Computed values

With RPBE//rev-vdW-DF2, we obtain for the bond-breaking step HCOOH* → COOH* + hydrogen adatom on molybdenum (110) with a preadsorbed CO density of 7.1 nm⁻² (1.12 nm² cell) (remark: the barrier may be too high, as the path starts above the reactants' lowest state; any barrier to entering the layer is left out) a transition-state energy referenced to the vapour-phase reactant of -0.16 eV. Calculations on the reaction NH3* → NH2* + H* on Ru(10-15) precovered with 1.2 DMPD per nm² (1.69 nm² cell, dmpd: 2,4-dimethylpentadienyl) with optB88-vdW//rev-vdW-DF2 (remark: the same calculation in rev-vdW-DF2 missed its lab check on clean surfaces' barriers; any barrier to entering the layer is left out) yield a transition-state energy referenced to the vapour-phase reactant of -0.23 eV. With RPBE//rev-vdW-DF2, we obtain for the reaction chd* → cyclo[CH2CHCHCHCHCH]* + H* on Rh(111) precovered with 1.9 (Cp) per nm² (1.57 nm² cell, chd: 1,3-cyclohexadiene) (remark: any barrier to entering the layer is left out) a transition-state energy referenced to the vapour-phase reactant of 0.32 eV. Calculations on the bond-breaking step CH3CH2I* → CH3CHI* + hydrogen adatom on iridium (111) with a preadsorbed CH2CHCH2 density of 2.9 nm⁻² (1.03 nm² cell) with r2SCAN+rVV10//rev-vdW-DF2 (remark: the same calculation in rev-vdW-DF2 missed its lab check on clean surfaces' barriers; the layer rearranges into a higher form than its reference, and a lower one may exist; any barrier to entering the layer is left out) yield a transition-state energy referenced to the vapour-phase reactant of -0.02 eV.